DFT results

When tetragonal Co4Pt4Ni (I4/mmm) is calculated with EAM (force field), the G_Hill is 59.96 GPa, the E_Hill is 165.0 GPa, the elastic constant C11 is 323.2 GPa, the elastic constant C12 is 146.8 GPa, the elastic constant C13 is 197.9 GPa and the elastic constant C33 is 258.8 GPa. When tetragonal La2PdN2 (I4/mmm) is calculated with PBEsol, the G_Hill is 55.07 GPa, the E_Hill is 143.2 GPa, the Poisson's ratio νH in the Hill approximation is 0.301, the polycrystalline P-wave velocity is 4.942 km s⁻¹, the S-wave velocity of the polycrystalline material is 2.638 km s⁻¹ and the Debye temperature from elastic constants is 339.2 K. We ran PBEsol on triclinic Cs2AuCuTeSe (P1) (remark: doubtful: it relaxed to a cell whose proportions differ from the given one's by over 8%) and found that its G_Hill is 5.33 GPa, its E_Hill is 14.23 GPa, its Poisson's ratio νH in the Hill approximation is 0.334, its polycrystalline P-wave velocity is 2.038 km s⁻¹, its S-wave velocity of the polycrystalline material is 1.018 km s⁻¹ and its Debye temperature from elastic constants is 99.91 K. When Cd2Hg3S3Se2 (Imm2) is calculated with PET-MAD-S 1.6 (machine-learned potential), the G_Hill is 13.42 GPa, the E_Hill is 37.06 GPa, the Poisson's ratio νH in the Hill approximation is 0.381, the polycrystalline P-wave velocity is 3.255 km s⁻¹, the S-wave velocity of the polycrystalline material is 1.427 km s⁻¹ and the Debye temperature from elastic constants is 159.4 K. When tetragonal Ba4SbTe2Br (I4/mmm) is calculated with MACE-MPA-0 (machine-learned potential), the G_Hill is 15.57 GPa, the E_Hill is 38.78 GPa, the elastic constant C11 is 65.12 GPa, the elastic constant C12 is 7.57 GPa, the elastic constant C13 is 7.01 GPa and the elastic constant C33 is 55.31 GPa. We ran PET-MAD-S 1.6 (machine-learned potential) on monoclinic LiAgHgSiSe4 (Pc) and found that its G_Hill is 13.35 GPa, its E_Hill is 36.10 GPa, its max. Γ phonon freq. (computed cell) is 419.2 cm⁻¹, its alloy formation enthalpy from the Pmn21 parent compounds Li2HgSiSe4 and Ag2HgSiSe4 is 1.054 meV/atom, its Poisson's ratio νH in the Hill approximation is 0.352 and its polycrystalline P-wave velocity is 3.273 km s⁻¹. When orthorhombic MgZn2CdO4 (Pmmm) is calculated with SevenNet-0 (machine-learned potential), the G_Hill is 57.14 GPa, the E_Hill is 153.7 GPa, the max. Γ phonon freq. (computed cell) is 509.6 cm⁻¹, the Poisson's ratio νH in the Hill approximation is 0.345, the polycrystalline P-wave velocity is 6.208 km s⁻¹ and the S-wave velocity of the polycrystalline material is 3.019 km s⁻¹. We ran PET-OMat-S (machine-learned potential) on rhombohedral TiMoC (R3m) (remark: doubtful: the cell is unstable against strain in DFT) and found that its G_Hill is 49.27 GPa, its E_Hill is 136.8 GPa, its elastic constant C11 is 338.9 GPa, its elastic constant C12 is 125.7 GPa, its elastic constant C13 is 155.2 GPa and its elastic constant C33 is 286.6 GPa. When tetragonal Rh6CuNiAl4 (I4/mmm) is calculated with SevenNet-0 (machine-learned potential), the G_Hill is 46.07 GPa, the E_Hill is 128.2 GPa, the max. Γ phonon freq. (computed cell) is 316.9 cm⁻¹, the alloy formation enthalpy from the P4/mmm parent compounds Rh3CuAl2 and Rh3NiAl2 is 5.729 meV/atom, the Poisson's ratio νH in the Hill approximation is 0.392 and the polycrystalline P-wave velocity is 5.465 km s⁻¹. When tetragonal Hg4Pd5 (I4/mmm) is calculated with MACE-MPA-0 (machine-learned potential), the G_Hill is 27.71 GPa, the E_Hill is 75.75 GPa, the elastic constant C11 is 126.4 GPa, the elastic constant C12 is 71.16 GPa, the elastic constant C13 is 81.03 GPa and the elastic constant C33 is 136.0 GPa. We ran MEAM (force field) on Pd7Ni5 (C2/m) and found that its G_Hill is 58.99 GPa, its E_Hill is 160.2 GPa, its Poisson's ratio νH in the Hill approximation is 0.358, its polycrystalline P-wave velocity is 4.988 km s⁻¹, its S-wave velocity of the polycrystalline material is 2.344 km s⁻¹ and its Debye temperature from elastic constants is 330.8 K. When orthorhombic Ca2SiTeSe3 (Amm2) is calculated with PET-OMat-S (machine-learned potential), the G_Hill is 20.37 GPa, the E_Hill is 51.27 GPa, the max. Γ phonon freq. (computed cell) is 319.5 cm⁻¹, the Poisson's ratio νH in the Hill approximation is 0.259, the polycrystalline P-wave velocity is 4.011 km s⁻¹ and the S-wave velocity of the polycrystalline material is 2.289 km s⁻¹. When H2HgNCl (Pmma) is calculated with r2SCAN+D3(BJ), the G_Hill is 10.32 GPa, the E_Hill is 28.35 GPa and the Poisson's ratio νH in the Hill approximation is 0.374. We ran MACE-MPA-0 (machine-learned potential) on trigonal Na2LiCoH6 (P-3m1) and found that its G_Hill is 16.18 GPa, its E_Hill is 41.47 GPa, its elastic constant C11 is 62.74 GPa, its elastic constant C12 is 19.87 GPa, its elastic constant C13 is 6.20 GPa and its elastic constant C33 is 96.54 GPa. When rhombohedral CoAg2Al2 (R3m) is calculated with MACE-MPA-0 (machine-learned potential), the G_Hill is 33.16 GPa, the E_Hill is 88.92 GPa, the elastic constant C11 is 144.4 GPa, the elastic constant C12 is 79.50 GPa, the elastic constant C13 is 57.59 GPa and the elastic constant C33 is 160.0 GPa. We ran MACE-MPA-0 (machine-learned potential) on hexagonal Y3Ag3Si2Ge (P-62m) and found that its G_Hill is 53.86 GPa, its E_Hill is 133.8 GPa, its elastic constant C11 is 146.6 GPa, its elastic constant C12 is 42.24 GPa, its elastic constant C13 is 63.26 GPa and its elastic constant C33 is 151.4 GPa. When V2NiCu (P4/mmm) is calculated with MACE-MPA-0 (machine-learned potential), the G_Hill is 54.35 GPa, the E_Hill is 146.0 GPa, the elastic constant C11 is 258.6 GPa, the elastic constant C12 is 95.85 GPa, the elastic constant C13 is 115.2 GPa and the elastic constant C33 is 229.6 GPa. We ran r²SCAN on orthorhombic germanium(IV) selenide (Fdd2) and found that its G_Hill is 12.63 GPa, its E_Hill is 31.20 GPa, its Poisson's ratio νH in the Hill approximation is 0.235, its polycrystalline P-wave velocity is 2.836 km s⁻¹, its S-wave velocity of the polycrystalline material is 1.669 km s⁻¹ and its Debye temperature from elastic constants is 181.1 K. In the lab, GeSe2 (amorphous) shows a shear modulus of 10 GPa and a Young's modulus of 27.5 GPa. We ran PET-OMat-S (machine-learned potential) on trigonal Ti8Al2C3N3 (P-3m1) and found that its G_Hill is 126.5 GPa, its E_Hill is 306.7 GPa, its elastic constant C11 is 348.3 GPa, its elastic constant C12 is 94.44 GPa, its elastic constant C13 is 96.71 GPa and its elastic constant C33 is 326.8 GPa. We ran PET-OMat-S (machine-learned potential) on Ir3RhCo4 (R3m) and found that its G_Hill is 131.5 GPa, its E_Hill is 335.1 GPa, its elastic constant C11 is 481.2 GPa, its elastic constant C12 is 158.0 GPa, its elastic constant C13 is 130.5 GPa and its elastic constant C33 is 431.7 GPa. When Sc3ZrO (Cm) is calculated with MACE-MPA-0 (machine-learned potential), the G_Hill is 45.85 GPa, the E_Hill is 117.4 GPa, the Poisson's ratio νH in the Hill approximation is 0.280, the polycrystalline P-wave velocity is 5.996 km s⁻¹, the S-wave velocity of the polycrystalline material is 3.312 km s⁻¹ and the Debye temperature from elastic constants is 410.1 K. We ran rev-vdW-DF2 on tetragonal Sr2PoS (P4/mmm) and found that its G_Hill is 25.48 GPa, its E_Hill is 62.46 GPa, its alloy formation enthalpy from the Fm-3m parent compounds SrPo and SrS is 152.4 meV/atom, its Poisson's ratio νH in the Hill approximation is 0.226, its polycrystalline P-wave velocity is 3.779 km s⁻¹ and its S-wave velocity of the polycrystalline material is 2.249 km s⁻¹. When cubic Ti3SnC (Pm-3m) is calculated with MACE-MPA-0 (machine-learned potential), the G_Hill is 69.86 GPa, the E_Hill is 178.8 GPa, the elastic constant C11 is 235.7 GPa, the elastic constant C12 is 85.39 GPa, the elastic constant C44 is 66.52 GPa and the Poisson's ratio νH in the Hill approximation is 0.280. When tetragonal Hf4Pt4AlInSb2 (I-4) is calculated with PET-OMat-S (machine-learned potential), the G_Hill is 62.84 GPa, the E_Hill is 163.8 GPa, the max. Γ phonon freq. (computed cell) is 288.4 cm⁻¹, the alloy formation enthalpy from the I-42d parent compounds Hf2Pt2InSb and Hf2Pt2AlSb is -0.608 meV/atom, the Poisson's ratio νH in the Hill approximation is 0.303 and the polycrystalline P-wave velocity is 4.252 km s⁻¹. We ran PET-OMat-S+D3(BJ) (machine-learned potential) on monoclinic HfZrCl8 (P2) and found that its G_Hill is 6.03 GPa, its E_Hill is 15.37 GPa, its max. Γ phonon freq. (computed cell) is 392.3 cm⁻¹, its alloy formation enthalpy from the P2/c parent compounds ZrCl4 and HfCl4 is -0.387 meV/atom and its Poisson's ratio νH in the Hill approximation is 0.274. We ran PBEsol on monoclinic ZrSi2O6 (C2/c) and found that its G_Hill is 53.02 GPa, its E_Hill is 133.9 GPa, its Poisson's ratio νH in the Hill approximation is 0.262, its polycrystalline P-wave velocity is 6.873 km s⁻¹ and its S-wave velocity of the polycrystalline material is 3.901 km s⁻¹. We ran PET-MAD-S 1.6 (machine-learned potential) on TlAsSe3 (P21) and found that its G_Hill is 5.30 GPa, its E_Hill is 14.26 GPa, its Poisson's ratio νH in the Hill approximation is 0.344, its polycrystalline P-wave velocity is 1.987 km s⁻¹, its S-wave velocity of the polycrystalline material is 0.968 km s⁻¹ and its Debye temperature from elastic constants is 103.9 K. When tetragonal Ca3PBr2Cl (P4/mmm) is calculated with HSE06, the G_Hill is 26.48 GPa, the E_Hill is 64.98 GPa, the alloy formation enthalpy from the Pm-3m parent compounds Ca3PBr3 and Ca3PCl3 is 4.376 meV/atom, the Poisson's ratio νH in the Hill approximation is 0.227, the polycrystalline P-wave velocity is 5.076 km s⁻¹ and the S-wave velocity of the polycrystalline material is 3.017 km s⁻¹. We ran PBEsol on Ti3Pt2NiSi3 (Imm2) and found that its G_Hill is 80.15 GPa, its E_Hill is 208.7 GPa, its Poisson's ratio νH in the Hill approximation is 0.302, its polycrystalline P-wave velocity is 5.971 km s⁻¹ and its S-wave velocity of the polycrystalline material is 3.181 km s⁻¹. When monoclinic Zn2ZrTi2SnO10 (Cm) is calculated with rigid-ion Morse (force field), the G_Hill is 73.56 GPa, the E_Hill is 190.9 GPa, the max. Γ phonon freq. (computed cell) is 1074 cm⁻¹, the alloy formation enthalpy from the Cm parent compounds Zn2ZrTi3O10 and Zn2ZrSn3O10 is 6.077 meV/atom, the Poisson's ratio νH in the Hill approximation is 0.297 and the polycrystalline P-wave velocity is 7.159 km s⁻¹. When orthorhombic Ag2Nb2Se5S (Amm2) is calculated with PET-OMAD-S (machine-learned potential), the G_Hill is 27.29 GPa, the E_Hill is 73.54 GPa, the max. Γ phonon freq. (computed cell) is 335.7 cm⁻¹, the alloy formation enthalpy from the Cmcm parent compounds AgNbSe3 and AgNbS3 is -3.061 meV/atom, the Poisson's ratio νH in the Hill approximation is 0.347 and the polycrystalline P-wave velocity is 4.108 km s⁻¹. When rhombohedral Ag3Cu7 (R-3m) is calculated with EAM (force field), the G_Hill is 28.73 GPa, the E_Hill is 79.45 GPa, the elastic constant C11 is 148.1 GPa, the elastic constant C12 is 85.75 GPa, the elastic constant C13 is 86.69 GPa and the elastic constant C33 is 216.5 GPa.